tetragonal Br2Ca3ClP in P4/mmm, no. 123 by r²SCAN -> formation enthalpy -2.2 eV per atom
Sn2SbTeSe3 in C2 by vdW-DF-C09 -> N(E) within ~0.4 eV of EF 0.356 states/eV per atom
rhombohedral AlLaO6ScY in R3, no. 146, -0.8% isotropic strain within the (0001) plane by PBEsol (remark: without LO-TO splitting) -> highest Γ-point phonon frequency 725 cm-1
ScGe3O6H3 in R3m by r²SCAN -> me* 0.86 mₑ
orthorhombic CoNi5Si3 in Amm2, no. 38 by MACE-MPA-0 (machine-learned potential) -> lowest ω_opt(Γ) (< 0 if imaginary) 133.6 cm-1
tetragonal EuNiSn3 in I4mm, no. 107 by BEEF-vdW (remark: doubtful: it includes the strain energy of another functional's geometry) -> formation enthalpy -0.4 eV per atom
monoclinic C9H14F6N2O4 in P2_1, no. 4 by HSE06+D3(BJ) -> computed bandgap energy 6.7 eV
trigonal Ge2Mg2SeTe3 in P3m1, no. 156 by rev-vdW-DF2 -> N(E) within ~0.2 eV of EF 0.215 states/eV per atom
monoclinic Mn2RhSe4 in C2/m, no. 12, ↑↑ spin arrangement by PBEsol -> unit-cell parameter a 12.52 Å, lattice parameter b 3.527 Å, unit-cell parameter c 6.089 Å, mass density 7.266 g/cm³, mean nearest-neighbour distance 2.457 Å
rhombohedral Al8As7Sb in R3, no. 146 by MACE-MPA-0+D3(BJ) (machine-learned potential) -> elastic stiffness c44 32.73 GPa, Poisson's ratio from the Hill-averaged bulk and shear moduli 0.287, empirical Vickers hardness estimate 5.171 GPa, polycrystalline longitudinal elastic wave velocity vl 5.256 km s⁻¹, transverse acoustic velocity vT in polycrystalline form 2.874 km s⁻¹, θD^el 342.7 K
chalcopyrite BCuSe2 in I-42d, no. 122, under an applied pressure of 6 GPa by PET-OMAD-S (machine-learned potential) -> volume per atom 16 Å³/atom
CsGeBiI6 in P312 by MS0 (remark: doubtful: it includes the strain energy of another functional's geometry) -> formation enthalpy -0.8 eV per atom
fcc Ar by HSE06+BSE -> photon energy of the first optically allowed exciton resonance 7.654 eV
triclinic CoLa4Ni3O10 in P-1, no. 2 by PBEsol -> formation enthalpy -2.3 eV per atom
rhombohedral GeNiO3 in R-3, no. 148, ordered, space group R-3, 25% unlike pairs by r²SCAN -> net magnetic moment μ 0.4 Bohr magnetons per atom
Mn2AlZn in P4/mmm by HSE06 (remark: doubtful) -> formation enthalpy -0.1 eV per atom
orthorhombic AgCoRu in Pmm2, no. 25 by PET-OMat-S (machine-learned potential) -> lowest ω_opt(Γ) (< 0 if imaginary) 74.46 cm-1
AgIn3As2Te2 in P-4m2 by PET-OMat-S (machine-learned potential) -> lowest ω_opt(Γ) (< 0 if imaginary) 32.04 cm-1
cubic Kr in Fm-3m, no. 225 by rVV10 -> volume per atom 42 Å³/atom
monoclinic C6Ti5V in C2/m, no. 12, +1.5% isotropic strain within the (100) plane by MACE-MPA-0 (machine-learned potential) -> ΔE vs. the undeformed cell 7.808 meV/atom, average in-plane normal stress (+ tensile, − compressive) 8.214 GPa
YFe4Cu3O12 in Im-3, spins parallel by LDA -> net magnetic moment μ 0.3 Bohr magnetons per atom
rhombohedral C2CaO6Pb in R-3, no. 148 by PBE0-1/3 -> computed smallest direct gap 7.284 eV, median optical excitation energy 11.40 eV
trigonal Mo3Ru2V4 in P-3m1, no. 164, under an applied pressure of 2 GPa by AM05 -> volume per atom 14 Å³/atom
trigonal Al4Mo3W2 in P-3m1, no. 164 by SOGGA -> N(E) within ~0.2 eV of EF 0.890 states/eV per atom